First-principles data

Crystal & Case & Method & Remark & Isotropic ¹⁷O hyperfine coupling a [MHz] & Axial ¹⁷O hyperfine coupling b (A∥ = a + 2b) [MHz] \\
\hline
m-HfO$_2$ & mercury-for-hafnium substitution, charge -3, spin 1/2, about C1 symmetry, nucleus: O with 2 Hf at 1.93 to 2.01 Å and 1 Hg at 2.28 Å, 2.28 Å from the atom with the most spin & r2SCAN on HSE06 geometries & this charge is never the stable one; in a test radical the isotropic part was over 25% off the all-electron value & -77.6 & -7.01 \\